DFT results

| formula | system | method | band composition (share of the assigned motion) [%] |
|---|---|---|---|
| α-cristobalite SiO2(101) with 4.9 single silanols per nm² | band of the bend of OH bonded to Si (mixed with the Si-O stretch of OH bonded to Si; motion of the slab's own bonds; one mode per cell) at the reacting site before the step O-H* + Ru(EtCp)(dmpd) → O-Ru(dmpd)* + EtCpH (dmpd = 2,4-dimethylpentadienyl), 1.6 nm² cell | r2SCAN+rVV10 | 61 |